ZnHfO3 [R3c, no. 161] | PBEsol | formation energy per atom -2.75 eV per atom
MgSiO3 [Ibam] | SevenNet-l3i5+D3(BJ) (machine-learned potential) | formation energy per atom -2.80 eV per atom; vs measured: MgSiO3 (Pbca): formation enthalpy -1546 kJ/mol (298 K)
BaSrHfZrO6 [F-43m] | PBEsol | formation energy per atom -3.43 eV per atom
WTiCGe [R3m, no. 160] | PBE+rVV10L (remark: doubtful: it includes the strain energy of another functional's geometry) | formation energy per atom -0.38 eV per atom
NbMoCo2Si2 [Pmn2_1, no. 31] | MACE-MPA-0 (machine-learned potential) | formation energy per atom -0.62 eV per atom
InAl2P3 [Imm2, no. 44] | MACE-MPA-0 (machine-learned potential) | formation energy per atom -0.49 eV per atom
W3ZrGeSi7 [I4mm, no. 107] | PET-OMAD-S (machine-learned potential) | formation energy per atom -0.38 eV per atom
Ba3ZrTi2O9 [P4mm, no. 99] | PBE (remark: doubtful: it includes the strain energy of another functional's geometry) | formation energy per atom -3.13 eV per atom
Ge2SiN4 [Imma, no. 74] | PET-OMat-S (machine-learned potential) | formation energy per atom -0.34 eV per atom
GeTaCSn [R3m, no. 160] | optB86b-vdW (remark: doubtful: it includes the strain energy of another functional's geometry) | formation energy per atom 0.33 eV per atom
PbBi2Te4 [I-4m2, no. 119] | PBEsol | formation energy per atom -0.11 eV per atom; vs measured: PbBi2Te4 (R-3m): formation enthalpy -168.5 kJ/mol (298 K)
ordered Hf0.5Ti0.5Si [Cmmm, no. 65] | PBE | formation energy per atom -0.46 eV per atom
ordered Ga0.2Al0.8P0.8As0.2 [R3m, no. 160] | r2SCAN | formation energy per atom -0.67 eV per atom
InVNbO6 [P4_2nm, no. 102] | PBE+U | formation energy per atom -2.53 eV per atom
GaBSb2 [R3m] | LDA | formation energy per atom 0.28 eV per atom
NbPtS2Se2 [P2/m] | PET-OMat-S (machine-learned potential) (remark: doubtful: it includes the strain energy of another functional's geometry) | formation energy per atom -0.49 eV per atom
ordered MgCl1.5Br0.5 [P-6m2, no. 187] | PBEsol+D3(BJ) | formation energy per atom -1.73 eV per atom
ordered CuGa0.5Al0.5S2 [I-4, no. 82] | PET-OMat-S (machine-learned potential) | formation energy per atom -0.70 eV per atom
Hf2Mo3SiCN3 [Imm2, no. 44] | PBEsol | formation energy per atom -0.69 eV per atom
SrHfSb2S2 [P4mm, no. 99] | PET-MAD-S 1.6 (machine-learned potential) | formation energy per atom -1.18 eV per atom
LuYTa2O8 [P2, no. 3] | PBEsol | formation energy per atom -3.39 eV per atom
TiVC2 [Pmmm, no. 47] | PBEsol | formation energy per atom 0.03 eV per atom
Si2CGe [R3m, no. 160] | PBE+D3 | formation energy per atom 0.37 eV per atom
TaSi3C4 [P3m1, no. 156] | PET-OMAD-S (machine-learned potential) | formation energy per atom -0.12 eV per atom